Calculated properties

[LDA] CaIrGa6 (P4/mmm) (remark: doubtful: it includes the strain energy of another functional's geometry): ΔE_f = -0.4 eV atom⁻¹
[WC] As1 Ba2 La2 Sb1 (No. 63) (remark: doubtful: it includes the strain energy of another functional's geometry): ΔE_f = -0.9 eV atom⁻¹
[r²SCAN] intermetallic In₅Sn (No. 155) (remark: doubtful: it relaxed to a cell whose proportions differ from the given one's by over 8%): ΔE_f = 0.1 eV atom⁻¹
[optPBE-vdW] Al3 In1 P3 Sb1 (No. 160) (remark: doubtful: it includes the strain energy of another functional's geometry): ΔE_f = -0.4 eV atom⁻¹
[SCAN] As2 Nb3 P2 Ta1 (No. 5) (remark: doubtful: it includes the strain energy of another functional's geometry): ΔE_f = -0.9 eV atom⁻¹
[r²SCAN] intermetallic Y₂Ni₂Sn (No. 71): ΔE_f = -0.6 eV atom⁻¹
[r²SCAN] intermetallic La₂CrAl₃ (No. 194): ΔE_f = -0.4 eV atom⁻¹
[LDA] Hg1 S3 Se2 Zn4 (No. 44): ΔE_f = -0.7 eV atom⁻¹
[LDA] ordered In₀.₄Al₀.₆Sb (No. 119) (remark: doubtful: it includes the strain energy of another functional's geometry): ΔE_f = -0.1 eV atom⁻¹
[HSE] intermetallic Sc₃Zr₃FeBi₂ (No. 189): ΔE_f = -0.3 eV atom⁻¹
[r2SCAN+D3(BJ)] Mo1 S2 Se2 Ta1 (No. 10): ΔE_f = -1.0 eV atom⁻¹
[r2SCAN+rVV10] TiPdGe (P-6m2) (remark: doubtful: it includes the strain energy of another functional's geometry): ΔE_f = -0.7 eV atom⁻¹
[HSE] intermetallic CrRu₂Zn (No. 123): ΔE_f = 0.2 eV atom⁻¹
[PET-OMat-S (machine-learned potential)] intermetallic ZrCoZn₄ (No. 51): ΔE_f = -0.2 eV atom⁻¹
[GGA-PBEsol] intermetallic Co₂Rh₃NiAl₆ (No. 71): ΔE_f = -0.8 eV atom⁻¹
[rev-vdW-DF2] Bi1 Sb3 Se1 Te5 (No. 6): ΔE_f = -0.2 eV atom⁻¹
[r2SCAN+D3(BJ)] Ge1 Si5 Ta1 Ti2 (No. 1): ΔE_f = -0.5 eV atom⁻¹
[PET-OMat-S (machine-learned potential)] Ir4Ru5 (I4/mmm): ΔE_f = 0.0 eV atom⁻¹
[r2SCAN+D3(BJ)] 1T-palladium diselenide (No. 164), 2D sheet, 1 layer thick: ΔE_f = -0.2 eV atom⁻¹
[optPBE-vdW] Fe6 Ga4 Ge5 Si3 (No. 38) (remark: doubtful: it includes the strain energy of another functional's geometry): ΔE_f = -0.1 eV atom⁻¹
[optB88-vdW] intermetallic HfZrIr₂W₂ (No. 44): ΔE_f = -0.5 eV atom⁻¹
[PET-OMat-S (machine-learned potential)] Ga4 Li4 S4 Se3 Te1 (No. 1): ΔE_f = -0.9 eV atom⁻¹
[PET-OMat-S (machine-learned potential)] TaNb4V2N7 (P-6m2): ΔE_f = -1.1 eV atom⁻¹
[r²SCAN] Al2In2BN2As3 (Pm) (remark: doubtful: it includes the strain energy of another functional's geometry): ΔE_f = -0.3 eV atom⁻¹